Computed values

iridium oxide (P4₂/mnm), silver impurity atoms dissolved, rich limits from the elemental reference phases or the onset of spontaneous vacancy formation, neglecting secondary compound phases by optB86b-vdW on r2SCAN geometries (remark: not checked against measurements; this route is in doubt) => equilibrium activation energy for diffusion by the interstitial mechanism, relative to its most stable site (Ir-rich limit) 3.02 eV, equilibrium activation energy for diffusion by the interstitial mechanism, relative to its most stable site (O-rich limit) 5.85 eV
amorphous 3:2:1 indium-gallium-zinc oxide, In atom (bonded to 5 O at 2.03 to 2.37 Å), quenched sample no. 3, free of defects by HSE06 on r2SCAN geometries (remark: such values missed their lab check, which had only other elements; a learned potential made the glass) => ¹¹⁵In nuclear quadrupole coupling constant (C_Q) 190 MHz
vacancy on the Ga site near the interface of HfO₂ and GaN (0001), GaN side of interface 2, the N-face (0001̄) of GaN facing HfO₂, 1.6 Å in, 4 N neighbours by hybrid DFT (HSE06) (remark: one site in one model; includes a wider rearrangement of the stack; not converged with the cell's size; this method missed its lab check) => (+1/0) charge transition level above the VBM of amorphous HfO₂ 2.56 eV, (+1/0) charge transition level below the CBM of amorphous HfO₂ 2.99 eV, Fermi level position above the GaN VBM where the stable charge state changes between 0 and -1 2.36 eV, distance below the GaN CBM of the Fermi level at which charge states 0 and -1 have equal formation energy 0.85 eV, (0/-1) charge transition level above the VBM of amorphous HfO₂ 3.03 eV, (0/-1) charge transition level below the CBM of amorphous HfO₂ 2.52 eV
w-aluminum nitride, Mo_Al, spin magnetic moments of 3 and 4 μB in charge states 0 and -1, respectively, metastable in charge state 0 by DFT (r2SCAN) (remark: such values missed their lab check) => lattice relaxation energy in charge state 0, starting from the relaxed structure of charge state -1 0.74 eV, S (q = 0, from the q = -1 geometry) 20, effective vibrational energy ħΩ of the charge 0 state along the 0/-1 configuration coordinate 30 meV, lattice relaxation energy in charge state -1, starting from the relaxed structure of charge state 0 0.68 eV, S (q = -1, from the q = 0 geometry) 17, effective vibrational energy ħΩ of the charge -1 state along the 0/-1 configuration coordinate 31 meV